DFT results

1. K2Na2ThSe4 (No. 12): r²SCAN with spin–orbit coupling r2SCAN+SOC band gap 2.60 eV
2. beta-Ge3N4 (No. 176): r²SCAN with spin–orbit coupling r2SCAN+SOC band gap 2.67 eV
3. La6MgSn2S14 (P3): r²SCAN with spin–orbit coupling r2SCAN+SOC band gap 2.42 eV
4. Sr3TeO4Br2 (No. 38): r²SCAN with spin–orbit coupling r2SCAN+SOC band gap 3.91 eV